Simulation summary

Q: What does r²SCAN give for a Ga atom (bonded to 4 O; 3.65 Å from the defect) at an O vacancy holding two H (charge 0; as two H on metals; the missing O was bonded to 2 Ga and 1 Zn; nearest metals Ga at 1.7 Å, Ga at 2.9 Å, Ga at 3.1 Å, Zn at 3.6 Å and Ga at 3.7 Å) in amorphous Ga-Zn-O with Ga:Zn = 1:1 (remark: not checked against measurements; a learned potential made the glass; includes a lasting rearrangement of the glass; with the core hole its sign may differ)?
A: The Ga 1s BE shift (initial state only) vs. mean Ga BE of the defect-free film is -0.17 eV and the change in the atom's initial-state Ga 1s binding energy on introducing the defect is 0.02 eV.

Q: What does r²SCAN give for a Ga atom (bonded to 4 O; 3.70 Å from the defect) at an O vacancy holding one H (charge -1; as H on metal; the missing O was bonded to 2 Ga and 1 Zn; nearest metals Ga at 1.4 Å, Ga at 1.8 Å, Zn at 2.8 Å, Ga at 3.2 Å and Ga at 3.3 Å) in amorphous Ga-Zn oxide (Ga:Zn = 5:1) (remark: not checked against measurements; a learned potential made the glass; metals trap two of the electrons; without the cell's charged background, about 0.2 eV higher per unit of positive charge; with the core hole its sign may differ)?
A: The Ga 1s BE shift (initial state only) vs. mean Ga BE of the defect-free film is -0.25 eV and the change in the atom's initial-state Ga 1s binding energy on introducing the defect is -0.40 eV.

Task: estimate the r²SCAN result for a Ga atom (bonded to 4 O; to 5 O without the defect; 2.19 Å from the defect) at an O vacancy with one H 2.8 Å away (charge -1; as H on metal; the missing O was bonded to 3 Ga; the metals nearest to the vacant site are Ga at 1.5 Å, Ga at 1.7 Å, Ga at 2.2 Å, Ga at 3.2 Å and Ga at 3.3 Å) in amorphous In-Ga-O with In:Ga = 1:5 (remark: not checked against measurements; a learned potential made the glass; metals trap two of the electrons, and in HSE06 such forms are almost never as stable as charge +1; without the cell's charged background, about 0.2 eV higher per unit of positive charge; with the core hole its sign may differ).
Answer: Ga 1s BE shift (initial state only) vs. mean Ga BE of the defect-free film 0.22 eV and change in the atom's initial-state Ga 1s binding energy on introducing the defect 0.59 eV

Task: estimate the r²SCAN result for a Ga atom (with a share of the trapped electrons; neighbours O at 1.87, 1.89 and 1.91 Å; nearest metal Ga at 2.42 Å; 1.74 Å from the defect) at an O vacancy holding one H (charge -1; as H on metal; the missing O was bonded to 3 Ga; nearest metals Ga at 1.5 Å, Ga at 1.7 Å, Ga at 2.1 Å, Zn at 3.6 Å and Ga at 3.6 Å) in amorphous Ga-Zn-O with Ga:Zn = 2:1 (remark: not checked against measurements; a learned potential made the glass; metals trap two of the electrons; without the cell's charged background, about 0.2 eV higher per unit of positive charge; with the core hole its sign may differ).
Answer: Ga 1s BE shift (initial state only) vs. mean Ga BE of the defect-free film -0.34 eV and change in the atom's initial-state Ga 1s binding energy on introducing the defect -0.40 eV

Task: estimate the r²SCAN result for a Ga atom (bonded to 5 O; 3.88 Å from the defect) at an O vacancy holding one H (charge +1; as H on metal; the missing O was bonded to 3 Ga; nearest metals Ga at 1.6 Å, Ga at 2.8 Å, Ga at 3.0 Å, Ga at 3.1 Å and Ga at 3.3 Å) in a-Ga2O3 (remark: not checked against measurements; a learned potential made the glass; without the cell's charged background, about 0.2 eV higher per unit of positive charge; with the core hole its sign may differ).
Answer: Ga 1s BE shift (initial state only) vs. mean Ga BE of the defect-free film 0.42 eV and change in the atom's initial-state Ga 1s binding energy on introducing the defect 0.31 eV